Computed values

Crystal  Symmetry  System  Functional  Remark  Calculated bandgap energy [eV]  experiment
HfZr2TiN4  C2  -  PBEsol+DMFT  -  0.0  -
MgSbF5  Immm  -  HSE06 hybrid DFT  -  3.5  -
B2 FeSi  -  -0.5% strain applied along the [001] axis  N12  -  0.0  unstrained FeSi (ε, B20, P213): band gap 0.06 eV
ordered Rb0.8Cs0.2H  R-3m, #166  -  HSE06 hybrid DFT  -  3.7  -
Ge2As2Te5  P-3m1  +0.5% uniaxial strain along [0001]  B3LYP  -  1.0  -
Ti6InGaN2  P4/mmm  -  DFT-LDA  -  0.0  -
lanthanum copper oxide (La2CuO4)  Cmce, #64  -  DFT-LDA  -  0.0  -
barium copper titanium sulfide (BaCu2TiS4)  I222, #23  -  sX-LDA  -  1.9  -
rubidium potassium silver antimonide (Rb2KAg3Sb2)  R-3m, #166  -  HSE06 hybrid DFT  -  1.8  -
AgHF2  P63/mmc, #194  biaxially strained by +1.6% in the (0001) plane  HSE06 hybrid DFT  -  3.7  -
C13H11Br2N2Sb  Cm, #8  biaxially strained by -0.8% in the (001) plane  HSE06 hybrid DFT  -  3.0  -
Ba3As2Sb  P-62m  -  DFT (PBEsol)  doubtful: the gap is so narrow that the bands may be crossed or inverted  0.1  -